DFT results

- AcSCl (F-43m), under biaxial strain of -1% in the (111) plane: PBEsol (remark: without LO-TO splitting) highest zone-center phonon 227 cm⁻¹
- GdAgO2 (R-3m): r2SCAN volume 17.2 Å³ per atom
- GeTe2 (Fdd2): r2SCAN (remark: doubtful: two programs disagree under PBEsol) lattice constant c 7.813 Å
- Fr2MgZnI6 (P-3m1): r2SCAN hole mass (harmonic mean over directions) 1.047 m_e, highest zone-centre vibration of the computed cell 225.9 cm⁻¹, energy of mixing from FrMgI3 and FrZnI3 in the P63/mmc structure -0.037 meV/atom
- HfVTi2N4 (I4/mmm): PBEsol (remark: not the ground state; doubtful) density 8.154 g/cm³, mean distance to the nearest neighbour 2.109 Å, lattice constant a 4.277 Å, lattice constant c 8.489 Å, mean distance from the V site to its 6 nearest neighbours 2.119 Å
- Na3TlI4 (Cmmm): LDA formation energy -1.34 eV per atom
- Pb4SnS3TeSe (Imm2): TASK (remark: doubtful: the cells may differ in a second way, such as a distortion that only some of them made, so their differences needn't come from the stated change) hole mass (harmonic mean over directions) 0.170 m_e
- CsZnSbBr5Cl (P1): PBEsol mean electronic relative permittivity 3.667, long-wavelength refractive index (mean over directions) 1.915